Q: What does HSE06 hybrid DFT give for Cd3 S1 Se1 Te1 [Cm]?
A: The calculated band gap is 1.35 eV.

Q: What does DFT-LDA give for calcium acetylide (CaC$_2$) [P4$_2$/mnm]?
A: The calculated band gap is 1.52 eV.